Calculated properties

Calculations on SrPbMgMoO6 (I-4) with r2SCAN yield a volume of 12.4 Å³/atom.
With r2SCAN, we obtain for Re7Os2Pt (Amm2) a bulk modulus of 392 GPa.
Calculations on Al3AsP2 (I-4m2) (carriers: electrons) with PBEsol, with HSE06's band energies yield an electron mobility from full matrix elements, along the best axis of 660 cm²/(V s), an electron mobility in the basal plane, where the crystal is tetragonal, trigonal or hexagonal of 660 cm²/(V s), a weighted electron mobility, the mobility times the density-of-states mass to the power 3/2 of 310 cm²/(V s), a momentum relaxation time of electrons of 120 fs, a size of the Seebeck coefficient with 10¹⁸ electrons per cm³, by that model of 400 μV/K and an electrons' density-of-states mass on HSE06's bands of 0.63 mₑ.
Calculations on Sr2Te7O16 (P1) with HSE06 yield a calculated band gap of 4.14 eV.
With r2SCAN, we obtain for the (201) surface of Ho2Al (Pnma) a surface energy of 1.30 J/m2.
With r2SCAN, we obtain for ZnPd3O7 (R-3) a formation energy of -0.67 eV/atom.
With PBEsol, we obtain for Sr2LaO3 (I4/mmm) (wavelength: 633, thickness: 10) a least plasma energy over polarisations of 3.56 eV, a ratio of the second-greatest to the greatest of the three principal plasma energies of 1, a width of the clear window above the lowest plasmon of 0.37 eV, a reflectance at 633 nm of 15 %, a plasmonic quality −ε1/ε2 at 633 nm of 0.00 and a lightness L* of 29.
With r2SCAN+rVV10, we obtain for Si2Te (Cmcm) a volume of 25.9 Å³/atom.